First-principles data

gaseous SnH2(OMe)2, name: dihydridodimethoxotin | G0W0@ωB97X-D3(BJ)//ωB97X-D3(BJ) | binding energy of occupied level 1 counted down from the HOMO, degenerate levels counted once: 10.3 eV
reaction Ru(EtCp)(dmpd)* → Ru(dmpd)* + (EtCp)* on Ru(10-15) precovered with 11.8 H per nm², 1.69 nm² cell, dmpd: 2,4-dimethylpentadienyl | optB88-vdW//rev-vdW-DF2 (remark: the same calculation in rev-vdW-DF2 missed its lab check on clean surfaces' barriers; the barrier may be far too high, as the path may not begin at the reactant's lowest pose; DFT didn't follow the whole path; the clean surface's value is doubtful) | transition-state destabilisation relative to the clean surface, both energies referenced to the gas (positive = less stable): 3.07 eV
hydrogen-passivated Si<sub>0.5</sub>Ge<sub>0.5</sub>(100)-2×1 surface with a single H bonded to every dimer atom, etch step (*Si)GeF3 + HF(g) + H2O(g) → *SiH + GeF4(g) + H2O(g) (HF breaking the last Ge-Si back bond, with H2O as the proton's relay; once the site has reacted with 2 HF), at the Ge that starts bonded to F at 1.73, F at 1.75, F at 1.75 and Si at 2.39 Å, whose 2.39 Å bond breaks, 1.22 nm² cell | rev-vdW-DF2//r²SCAN+rVV10 (remark: not checked against measurements; may include the relief of strain in an etched pit; one random arrangement of the alloy) | reaction energy from separated reactants to separated products: 0.33 eV | adsorbed product complex energy with respect to the isolated reactants: -0.47 eV | energy required to desorb both gaseous products: 0.79 eV
cubic Rh in Fm-3m, in shear on (001) along [110], other stresses relaxed | r²SCAN (remark: not checked against measurements; approximate; only a few wavevectors were tested) | true stress at the onset of the first instability (soft phonon mode): 19.8 GPa | engineering shear strain γ at first instability: 12.1 %
a-SiOₓ (x = 1.75, Si<sub>40</sub>O<sub>70</sub> model), one He atom | r²SCAN on r²SCAN+rVV10 geometries (remark: not checked against measurements; the glass is a bond-switching model) | median activation energy of permeability for 5 model cells (peak of the lowest-barrier path across the glass, gas-phase reference): 0.27 eV
α-cristobalite SiO<sub>2</sub>(101) with a single-silanol surface concentration of 4.9 × 10¹⁴ cm⁻², reaction O-Zr(NMe2)2(OH)* + H2O → O-Zr(NMe2)(OH)2* + HNMe2 (co-reactant's ligand exchange; following O-H* + Zr(NMe2)4 → O-Zr(NMe2)3* + HNMe2 and then O-Zr(NMe2)3* + H2O → O-Zr(NMe2)2(OH)* + HNMe2; the grafted Zr is bonded to one O and one OH of the surface), 1.63 nm² cell | r²SCAN+rVV10 | position of the slab's highest filled level on the vacuum scale prior to the reaction step: -5.35 eV | position of the initial slab's lowest empty electronic state relative to E<sub>vac</sub>: -1.40 eV | transition-state shift in the cell's outward dipole with respect to the surface before the reaction step: -0.07 e Å
single Ca impurity in phosphosilicate glass at 1 P : 8 Si, charge 0, mean over cells' lowest sites | PBEsol on r²SCAN geometries (remark: not checked against measurements; the glass is a bond-switching model) | dissolution energy relative to bulk Ca: -2.80 eV | incorporation energy relative to an isolated Ca atom: -4.90 eV
single Mo interstitial in amorphous sp² BN, mean over cells' lowest sites | r²SCAN+rVV10 on r²SCAN geometries (remark: not checked against measurements; the glass is a bond-switching model; the guest binds to a flaw of the glass in some cells; inside a band) | triple donor level (3+/2+) above E<sub>v</sub>: -1.15 eV